First-principles data

Rb4Zr3Te16 (C2/c, No. 15) / r2SCAN with spin–orbit coupling / hole-band spin splitting 0.00 meV / valence-band spin-splitting strength α_v 0.00 eV Å / conduction-band spin splitting 0.00 meV / spin-splitting coefficient α for conduction electrons 0.00 eV Å
Sr5V2N6 (C2/c, No. 15) / r2SCAN with spin–orbit coupling / hole-band spin splitting 0.00 meV / valence-band spin-splitting strength α_v 0.00 eV Å / conduction-band spin splitting 0.00 meV / spin-splitting coefficient α for conduction electrons 0.00 eV Å
K2HgCdF6 (P21/c, No. 14) / r2SCAN with spin–orbit coupling / hole-band spin splitting 0.00 meV / valence-band spin-splitting strength α_v 0.00 eV Å / conduction-band spin splitting 0.00 meV / spin-splitting coefficient α for conduction electrons 0.00 eV Å
K2CeSi3O9 (P63/m) / r2SCAN with spin–orbit coupling / hole-band spin splitting 0.00 meV / valence-band spin-splitting strength α_v 0.00 eV Å / conduction-band spin splitting 0.00 meV / spin-splitting coefficient α for conduction electrons 0.00 eV Å